DFT results

According to PET-OMat-S (machine-learned potential), Li2Sr2PBi (P-6m2) has a formation energy of -0.85 eV per atom.
At the r2SCAN meta-GGA level, PdPtS2 (Pmmm) shows a formation energy of -0.51 eV per atom.
According to HSE06 hybrid DFT, Rh$_2$IrTi$_3$ (P4/mmm) has a formation energy of -0.95 eV per atom.
According to DFT-LDA, VTi2SiC4 (P3m1) (remark: doubtful: it includes the strain energy of another functional's geometry) has a formation energy of -0.02 eV per atom.
According to optB86b-vdW, PbSn$_2$Si (R3m) (remark: doubtful: it includes the strain energy of another functional's geometry) has a formation energy of 0.24 eV per atom.
According to rev-vdW-DF2, ordered TlGaSe$_{1.5}$Te$_{0.5}$ (R3m) (remark: doubtful: it includes the strain energy of another functional's geometry) has a formation energy of -0.26 eV per atom.
According to PET-OMat-S (machine-learned potential), NaCl-type BAs has a formation energy of 0.90 eV per atom.
At the r2SCAN+D3(BJ) level, CuAgTe4O10 (P-1, No. 2) shows a formation energy of -0.91 eV per atom.
According to vdW-DF-cx, Ca2Rh3Pd (R-3m) (remark: doubtful: it includes the strain energy of another functional's geometry) has a formation energy of -0.45 eV per atom.
At the MACE-MPA-0 (machine-learned potential) level, Ti2VAlC2 (P3m1) shows a formation energy of -0.72 eV per atom.
At the DFT (PBEsol) level, SnIn$_2$ZnSb$_4$ (I$\bar{4}$2m) shows a formation energy of -0.04 eV per atom.
According to HSE06 hybrid DFT, MgAg$_2$GeTe$_4$ (I$\bar{4}$) has a formation energy of -0.38 eV per atom.
According to r2SCAN+rVV10, Cs2Pb2BrCl5 (Cm) has a formation energy of -1.80 eV per atom.
At the PET-OMat-S (machine-learned potential) level, InGa3AlAs5 (Imm2) shows a formation energy of -0.33 eV per atom.
At the r2SCAN+D3(BJ) level, TlLi$_3$I$_4$ (Cmmm) shows a formation energy of -1.35 eV per atom.
At the DFT (PBEsol) level, NbTaSrBa$_3$Se$_9$ (P3m1) shows a formation energy of -1.32 eV per atom.
According to DFT-LDA, SnIn$_2$AgAu$_2$ (P$\bar{4}$m2) (remark: doubtful: it includes the strain energy of another functional's geometry) has a formation energy of -0.07 eV per atom.
At the BEEF-vdW level, Ba2Pt3 (R-3m) shows a formation energy of -0.80 eV per atom.
According to PET-OMat-S (machine-learned potential), Pt$_2$NiRu (Fm$\bar{3}$m) has a formation energy of 0.22 eV per atom.
According to DFT-LDA, ordered Zr$_{0.75}$Ti$_{0.25}$O$_2$ (P$\bar{4}$3m) has a formation energy of -3.75 eV per atom.
According to r2SCAN+SOC, Cd$_3$Se$_2$Te (P3m1) has a formation energy of -0.67 eV per atom.
According to r2SCAN meta-GGA, LiAsSe$_2$ (R3m) has a formation energy of -0.54 eV per atom.
At the DFT (PBEsol) level, SnCdCs$_2$Br$_6$ (Fm$\bar{3}$m) shows a formation energy of -1.38 eV per atom.
According to optB86b-vdW, Mo$_2$WTa (Cmmm) (remark: doubtful: it includes the strain energy of another functional's geometry) has a formation energy of -0.07 eV per atom.